Formula  Symmetry  Theory  Result
orthorhombic WIrB4  Pmma, No. 51  r2SCAN  calculated VBM–CBM gap 0.00 eV
orthorhombic MnBr3  Fddd, No. 70  r2SCAN+rVV10  calculated minimum direct energy gap 0.68 eV
Rb2Al2Se3S  P1  HSE06  calculated VBM–CBM gap 3.84 eV
tetragonal Li2CuAuTe2  P-4m2, No. 115  HSE06  calculated VBM–CBM gap 1.45 eV